With DFT-PBEsol, we obtain for the band of the symmetric Si-N stretch of NH bonded to two Si (mixed with the rock of CH3 bonded to Si; Si-C stretch of CH3 bonded to Si; one mode per cell) at the reacting site after the step N-H* + SiMe3(NMe2) → N-SiMe3* + HNMe2 on Si(100)-(2×1), with one NH2 and one H on each dimer, and every NH2 on the same side of the row (1.2 nm² cell) (remark: the product may have lower forms) a harmonic normal-mode frequency of 650 1/cm.

With DD-PBE0 on HSE06 geometries, we obtain for the lanthanum-lanthanum pair (La_{Zr}–La_{Zr}) in hafnium zirconate (HfZrO4) (Pc) (polar orthorhombic phase, alternating Hf/Zr (001) layers, charge state -1, S = 1/2, approximately C1 symmetry) (remark: this charge is never the stable one) a sum of Hf atomic spin populations of 0.00 electrons, a sum of La atomic spin populations of 0.03 electrons, a sum of O atomic spin populations of 0.99 electrons and a sum of Zr atomic spin populations of -0.02 electrons.

With r2SCAN molecular dynamics, we obtain for one impact of a neutral 25 eV Ar atom on α-quartz SiO2(0001) with 9.7 geminal silanol groups/nm², dosed with 2.8 HF/nm² (along the surface normal, aiming point 0.1 Å from the uppermost Si atom, trajectory missing H 1.6 Å above the top by 1.57 Å and O 1.6 Å above the top by 1.78 Å, 0 K slab, depth d > 0 below the host's highest atom, d < 0 above it) (remark: the total energy wasn't well conserved; one trajectory, not a mean) a ΔPE at 37.1 fs of 9.47 eV, a ΔPE at 40.1 fs of 9.65 eV, a ΔPE at 99.8 fs of 13.31 eV, a ΔPE at 196.9 fs of 9.90 eV, a ΔPE at 258.3 fs of 8.92 eV and a ΔPE at 351.9 fs of 7.69 eV.

Calculations on Os on Al's site in CuAl2 (I4/mcm) (rich limits set by the pure elements or spontaneous vacancies, ignoring other compounds) with RPBE on r2SCAN geometries (remark: not checked against measurements) yield a solution energy of Os under Cu-rich conditions, relative to bulk Os of 0.59 eV and a solution energy of Os under Al-rich conditions, relative to bulk Os of 0.82 eV.

Calculations on RhO(MeCp) adsorbed on Rh(100) with rev-vdW-DF2 (remark: this method missed its lab check; a bond is so stretched that an adsorbate may be little more than its pieces) yield a formation energy ΔEf with respect to solid rhodium and gaseous CH4, H2O and H2 of 5.05 eV.

Calculations on the ML ZrSe2/ML Al2Se3 vdW heterostructure (Al2Se3 in the polar α-In2Se3 phase) (1×1 on 1×1 cells, the polar layer strained to fit) with r2SCAN+rVV10 (remark: not checked against measurements) yield a biaxial strain of the α-In2Se3-type Al2Se3 layer of 1.16 %, a magnitude of the electrostatic potential difference between the vacua on either side of a lone α-In2Se3-type Al2Se3 layer on this lattice of 1.912 V and an ε_biax(ZrSe2 layer) of 0.00 %.

Calculations on Ir(EtCp)(cod) adsorbed on Ir(211) precovered with 1.1 (EtCp) per nm² (1.82 nm² cell, cod: 1,5-cyclooctadiene) with rev-vdW-DF2 (remark: the layer rearranges into a higher form than its reference, and a lower one may exist; an adsorbate's ring lies on the surface, and has nearly left its metal; the search may have missed a lower arrangement of the layer) yield a minimum Ir-Ir bond length between adsorbate and surface of 2.70 angstrom, a d(C_ads–Ir_surf), shortest of 2.06 angstrom, a d_max(C-C) within the adsorbate of 1.54 angstrom and a longest Ir-C bond length in the adsorbate of 2.21 angstrom.

Calculations on monoclinic P21/c Hf0.5Zr0.5O2 with 3.12% cation-site Sr doping and 1.56% of O sites vacant for charge compensation (in-plane lattice fixed to the polar phase's (001) plane at +1% biaxial strain, most stable orientation of this phase, one Zr16Hf15SrO63 special quasirandom structure) with DFT-PBEsol (remark: not checked against measurements) yield a total energy relative to the ferroelectric orthorhombic (Pca2_1) film of -41.2 meV per formula unit.

Calculations on an H atom (neighbours Zn at 1.59 Å (which has 3 O); nearest O at 2.59 and 2.66 Å) at interstitial H (charge -1; as H on metal; nearest metals Zn at 1.6 Å, Ga at 2.2 Å, Ga at 2.6 Å, Ga at 3.0 Å and Zn at 3.1 Å) in amorphous In-Ga-Zn oxide (In:Ga:Zn = 1:1:4) with LAK on r2SCAN geometries (remark: such values missed their lab check, which had only other elements; a learned potential made the glass; usually not the lowest form at this charge; includes a lasting rearrangement of the glass) yield a ²H quadrupole coupling C_Q (eQV_zz/h) of 0.070 MHz and a ηQ of 0.08.

Calculations on Si-doped GaSb (F-43m, 2.7×10²⁰ cm⁻³, 1.56% of Sb sites substituted) (periodic impurity array (q = 0), undoped r2SCAN+rVV10 latt. params., w/o SOC) with DFT-r2SCAN (remark: not checked against measurements) yield a number of valence-band holes per acceptor of 1.

Calculations on the transition state of the gas-phase reaction CoCp(CO)2 + SiF(OSiH3)3 → CoF(CO)2 + Si(OSiH3)3(cyclo[CHCHCHCHCH]) (singlet path, step 1 of 2; second reactant: a molecular model of a fluoride; surface modeled: silica) with ωB97X-D3(BJ) (remark: another of the model's groups binds in the highest saddle, which may lie too low) yield an abs(ν_imag) of 43 1/cm and a net Hirshfeld charge on the first reactant moiety of 0.46 e.

Calculations on the ligand transfer F* + TiCl4 → Cl* + TiFCl3, which hands Cl to a top Y atom (originally bonded to 8 F) on YF3(010) (1.66 nm² cell) with transition-state theory on RPBE//r2SCAN+rVV10 (remark: r2SCAN+rVV10 missed its lab check on barriers; a higher saddle may lie on the way; a lower path may exist; the saddle may be that of another motion; this method's largest rise lies between other states) yield a log10 of the rate of passing over the activation barrier in s⁻¹ per available site, gas reactant at 1 Torr, 150 °C of -8.3, a log10 of the rate of passing over the activation barrier in s⁻¹ per available site, gas reactant at 1 Torr, 250 °C of -6.6 and a log10 of the rate of passing over the activation barrier in s⁻¹ per available site, gas reactant at 1 Torr, 350 °C of -5.4.

With PBEsol on HSE06 geometries, we obtain for interstitial H (charge +1; 1.7 Å into the amorphous GeO2 from the interface; nearest its centre are H at 0.0 Å, O at 1.0 Å and O at 1.7 Å) in a stack of GeO2 on Ge(001) (remark: atoms' shifts narrowly missed their lab check; one small model of the interface) a defect-induced initial-state ΔEB(O 1s) for one atom at a distance of 3.6 Å from the defect center of 0.35 eV, a defect-induced O 1s core-level binding energy shift (initial-state approximation, single atom at 3.7 Å from the defect centre, lower-valued of 2 groups there) of 0.35 eV and an initial-state contribution to the defect-induced O 1s binding-energy shift ΔEB of an individual atom 3.7 Å from the defect center (algebraically higher of 2 distinct shifts at that distance) of 0.89 eV.

With optB88-vdW//rev-vdW-DF2, we obtain for the dissociation step *Ni(CH3)Cl → *NiCl + *CH3 on the (111) facet of Ni (remark: this method puts whole depositions too far uphill) a surface reaction energy ΔE, each adsorbate in its own cell of 0.18 eV.

With DFT-HSE06, we obtain for N replacing O near the interface of an amorphous Al2O3 layer on amorphous InGa3Zn2O8 (at a depth of 1.2 Å in amorphous Al2O3 from interface 1, with 2 Al and 1 Ga nearest neighbors) (remark: one site in one model; this method missed its lab check) an isotropic 14N hyperfine parameter at the most spin-polarized atom in charge state 0 of 25.5 MHz.

With harmonic transition-state theory on RPBE//rev-vdW-DF2, we obtain for the surface reaction Pt(CH2CHCH2)2* → Pt(CH2CHCH2)(CH2CHCH)* + H* over PtSi(011), Si-terminated, axes b < a < c, with a preadsorbed Cl density of 5.7 per nm² (cell cross-section 1.58 nm^2) (remark: the layer rearranges into a higher form than its reference, and a lower one may exist; the barrier may be too low, as DFT didn't follow the whole path; may be too fast, as any rise to the separated fragments isn't counted; the reactant is unbound in this method, so this means little) a log10 of the rate constant of the forward reaction in s⁻¹ at 200 °C of 5.0, a log10 of the rate constant of the forward reaction in s⁻¹ at 300 °C of 6.3 and a log10 of the rate constant of the forward reaction in s⁻¹ at 400 °C of 7.3.